DFT results

## Mg4Ta2O9 in P3c1
SCAN results
remark: doubtful: it includes the strain energy of another functional's geometry
energy relative to the P-3c1 order with 50% unlike pairs: 26.04 meV/atom